Calculated properties

When orthorhombic RbNbV2O8 [Pnma, orthorhombic] is calculated with r2SCAN meta-GGA, the electron density of states mass is 6.9 m_e, the effective density of conduction states at 300 K is 4.5e+20 per cm³, the distance to the next conduction band is 0.00 eV, the hole mass is 11 m_e, the hole density of states mass is 16 m_e and the effective density of valence states at 300 K is 1.6e+21 per cm³.
We ran r2SCAN meta-GGA on orthorhombic BaRh2Si [Pmmn, orthorhombic] and found that its mean Bader charge (Ba) is 1.13 e, its mean Bader charge (Rh) is -0.86 e and its mean Bader charge (Si) is 0.58 e.
When orthorhombic La5IrGe2N [Cmc21, orthorhombic] is calculated with r2SCAN meta-GGA, the states at the Fermi level is 0.58 per eV per atom.
When Cs2AcPuO6 [Fm-3m] is calculated with r2SCAN shifted to the HSE06 gap, the refractive index at long wavelengths is 2.13, the electronic permittivity is 4.54, the refractive index at 589 nm is 2.24, the Abbe number is 12, the onset of direct absorption at 1 per μm is 3.32 eV and the calculated onset above band gap is 0.29 eV.
When tetragonal LaMg4Zn8 [I4/mmm, tetragonal] is calculated with r2SCAN meta-GGA, the permittivity at 633 nm (ε1) is -21 and the permittivity at 633 nm (ε2) is 34.
When NaMnVCl6 [P-31c] is calculated with r2SCAN+U, the effective density of valence states at 300 K is 2.1e+20 per cm³, the distance to the next valence band of its spin is 0.00 eV and the distance to the valence top of the other spin is 1.10 eV.
We ran r2SCAN meta-GGA on orthorhombic ZrPtGe [Pnma, orthorhombic] and found that its electrons per atom (filled shells, Zr 4d) is 3.1, its band centre from the Fermi level (filled shells, Zr 4d) is -2.65 eV, its electrons per atom (filled shells, Pt 5d) is 8.9, its band centre from the Fermi level (filled shells, Pt 5d) is -4.17 eV, its electrons per atom (filled shells, Ge 4s) is 1.3 and its band centre from the Fermi level (filled shells, Ge 4s) is -9.84 eV.
We ran r2SCAN+U on orthorhombic Sr4CoSbO8 [Cmmm, orthorhombic] and found that its quadrupole coupling size (Sb) is 3.13 MHz and its highest NQR line (Sb) is 0.851 MHz.
We ran HSE06 hybrid DFT on monoclinic Na5TlSn3 [P21/c, monoclinic] and found that its calculated least direct gap is 0.58 eV, its calculated band gap with spin-orbit coupling is 0.46 eV and its calculated least direct gap with spin-orbit coupling is 0.57 eV.
When tetragonal Cu2InBSe4 [I-4, tetragonal] is calculated with r2SCAN meta-GGA, the elastic constant (C11) is 103 GPa, the elastic constant (C12) is 56.7 GPa, the elastic constant (C13) is 62.4 GPa, the elastic constant (C33) is 106 GPa, the elastic constant (C44) is 42.6 GPa and the elastic constant (C66) is 40.8 GPa.
We ran r2SCAN+rVV10 on monoclinic Tl5Br2F3 [C2/m, monoclinic] and found that its field gradient Vzz (Br) is -3.83 ×10²¹ V/m², its field gradient's asymmetry (Br) is 0.20, its quadrupole coupling size (Br) is 28.6 MHz and its highest NQR line (Br) is 14.4 MHz.
When monoclinic MnAsSe [P21/c, monoclinic] is calculated with r2SCAN meta-GGA, the site moments (Mn) is 3.99 μB and the site moments (As) is -0.14 μB.
We ran r2SCAN meta-GGA on cubic LiMnNiGe [F-43m, cubic] and found that its states at the Fermi level per eV per atom of its element (Mn 3d) is 0.11, its states at the Fermi level per eV per atom of its element (Ni 3d) is 0.20, its states at the Fermi level per eV per atom of its element (Ge 4s) is 0.031 and its states at the Fermi level per eV per atom of its element (Ge 4p) is 0.24.
We ran r2SCAN+rVV10 on tin-119 Mössbauer spectra of rhombohedral AuSn2Te [R-3m, rhombohedral] and found that its isomer shift against CaSnO3 or SnO2 (Sn) is 2.67 mm/s, its quadrupole splitting (Sn) is -0.27 mm/s, its field gradient Vzz (Sn) is 3.31 ×10²¹ V/m² and its field gradient's asymmetry (Sn) is 0.00.
When trigonal Ba9In3N2 [P-3m1, trigonal] is calculated with r2SCAN meta-GGA, the mean Bader charge (Ba) is 1.06 e, the mean Bader charge (In) is -1.91 e and the mean Bader charge (N) is -1.83 e.
We ran r2SCAN+rVV10 on rhombohedral Tl2HgPuCl6 [R3, rhombohedral] and found that its sizes of spin moments (with spin-orbit coupling, Pu) is 3.67 μB and its net spin moment (with spin-orbit coupling) is 3.84 μB per formula unit.
We ran r2SCAN meta-GGA on rhombohedral La3Co7Ni2 [R-3m, rhombohedral] and found that its magnetisation is 0.12 T and its spin polarisation at Fermi level is -33 %.
When orthorhombic LaGdS3 [Pnma, orthorhombic] is calculated with r2SCAN meta-GGA, the volume is 23.8 Å³/atom.
When tetragonal Sr8As5S [I-4, tetragonal] is calculated with r2SCAN+rVV10, the plasma frequency is 1.44 eV, the rms Fermi velocity is 2.04 ×10⁵ m/s, the resistivity times mean free path is 52.5 ×10⁻¹⁶ Ω m², the lowest plasma frequency is 1.43 eV, the highest plasma frequency is 1.45 eV and the resistivity times mean free path along best axis is 52.5 ×10⁻¹⁶ Ω m².
When rhombohedral Rb2K2HgAs2 [R-3m, rhombohedral] is calculated with r2SCAN+rVV10, the energy of formation is -0.54 eV/atom.
When trigonal VWP2 [P-3m1, trigonal] is calculated with r2SCAN meta-GGA, the interband ε2 (0.5 eV) is 22, the interband ε2 (0.75 eV) is 30, the interband ε2 (1 eV) is 40, the interband ε2 (1.25 eV) is 32, the interband ε2 (1.5 eV) is 31 and the interband ε2 (2 eV) is 21.
When testibiopalladite (PdSbTe) is calculated with r2SCAN meta-GGA, the field gradient Vzz (Pd) is -1.74 ×10²¹ V/m², the field gradient's asymmetry (Pd) is 0.00, the quadrupole coupling size (Pd) is 27.7 MHz, the highest NQR line (Pd) is 8.32 MHz, the field gradient Vzz (Sb) is 21.3 ×10²¹ V/m² and the field gradient's asymmetry (Sb) is 0.00.
When orthorhombic Ca6PtAu5 [Cmmm, orthorhombic] is calculated with r2SCAN meta-GGA, the nearest neighbours (Ca–Pt) is 3.05 Å and the nearest neighbours (Ca–Au) is 3.07 Å.
We ran r2SCAN+rVV10 on orthorhombic Cs3AuCl2 [Immm, orthorhombic] and found that its gap slope with pressure is -73.3 meV/GPa, its calculated gap slope with log volume is 1.06 eV, its calculated least direct gap slope with log volume is 1.06 eV and its hydrostatic bulk modulus is 14.5 GPa.
We ran r2SCAN meta-GGA on ZrIr5Al4 [P4/mmm] and found that its nearest neighbours (Ir–Al) is 2.57 Å and its nearest neighbours (Zr–Ir) is 2.89 Å.
When monoclinic Fe4Ni5Pt2 [C2/m, monoclinic] is calculated with r2SCAN meta-GGA, the volume is 12.1 Å³/atom.
We ran r2SCAN meta-GGA on tetragonal La2Ir4CuAs3 [P-4m2, tetragonal] and found that its states at Fermi level with spin-orbit coupling is 0.35 per eV per atom.
When Ni6Cu5Si [Cmmm] is calculated with r2SCAN meta-GGA, the energy of formation is -0.09 eV/atom.
When CsRbHgCl4 [P21/m] is calculated with HSE06 hybrid DFT, the calculated least direct gap is 4.10 eV, the calculated band gap with spin-orbit coupling is 4.09 eV and the calculated least direct gap with spin-orbit coupling is 4.09 eV.
We ran r2SCAN meta-GGA on monoclinic Hf2CuGa2 [C2/m, monoclinic] and found that its mean Bader charge (Hf) is 1.41 e, its mean Bader charge (Cu) is -0.80 e and its mean Bader charge (Ga) is -1.01 e.
We ran r2SCAN meta-GGA on orthorhombic BaSr2Ga2Sn2 [Immm, orthorhombic] and found that its unscreened plasma energy of free electrons is 2.31 eV, its least unscreened plasma energy over polarisations is 1.03 eV, its lowest plasmon is 0.62 eV, its interband onset is 0.66 eV, its width of clear window above plasmon is 0.04 eV and its sunlight absorbed by an opaque piece is 57 %.
We ran r2SCAN+U shifted to the HSE06 gap on triclinic Sr2ZrWO6 [P-1, triclinic] and found that its refractive index at long wavelengths is 2.25, its electronic permittivity is 5.07, its refractive index at 589 nm is 2.44, its birefringence at long wavelengths is 0.045, its birefringence at 589 nm is 0.136 and its onset of direct absorption at 1 per μm is 2.60 eV.